First-principles data

## hexagonal NbMoS2Se2 (space group No. 187)
rev-vdW-DF2 results
lattice constant a: 3.312 Å
lattice constant c: 12.50 Å
density: 5.746 g/cm³
mean distance to the nearest neighbour: 2.508 Å
mean distance from Nb to its 6 nearest neighbours: 2.476 Å

## tetragonal LaCuOTe (space group No. 129), (100) face, 6.2-Å-thick slab
PBEsol results
mean distance to the nearest neighbour: 2.397 Å
distance between the film's outermost nuclei: 4.617 Å
shortest distance between two atoms: 2.234 Å

## monoclinic ordered GaAl0.5In0.5AsBi (space group No. 6)
PET-MAD-S 1.6 (machine-learned potential) results
shear modulus (Hill average): 27.72 GPa
Young's modulus (Hill average): 70.15 GPa
highest zone-centre vibration of the computed cell: 312.8 cm⁻¹
Poisson's ratio (Hill average): 0.265
longitudinal speed of sound in a polycrystal: 3.757 km/s
transverse speed of sound in a polycrystal: 2.123 km/s

## monoclinic NbP2 (space group No. 12), (100) face, 3.9-Å-thick slab
PBE results
remark: doubtful: it includes the strain energy of another functional's geometry
surface energy: 2.06 J/m²

## rhombohedral Sc2O3 (space group No. 167)
PBEsol results
lattice constant a: 5.312 Å
lattice constant c: 14.13 Å
density: 3.980 g/cm³
mean distance to the nearest neighbour: 2.056 Å
mean distance from Sc to its 6 nearest neighbours: 2.119 Å
lab value: Sc2O3 (cubic, Ia-3): density 3.864 g/cm³ (298 K)

## tetragonal CuO (space group No. 131), (101) face, 7.7-Å-thick slab
PBE+D3 results
density of states within about 0.2 eV of the Fermi level: 0.711 states/eV per atom

## tetragonal Sr4Pd8As4BiSbP2 (space group No. 107)
MACE-MPA-0 (machine-learned potential) results
shear modulus (Hill average): 21.35 GPa
Young's modulus (Hill average): 58.06 GPa
highest zone-centre vibration of the computed cell: 233.1 cm⁻¹
energy of mixing from Sr2Pd4As2SbP and Sr2Pd4As2BiP in the P4mm structure: 0.545 meV/atom
Poisson's ratio (Hill average): 0.360
longitudinal speed of sound in a polycrystal: 3.609 km/s

## monoclinic Pt2Pd3 (space group No. 12), (100) face, 8.1-Å-thick slab
EAM (force field) results
surface energy: 1.97 J/m²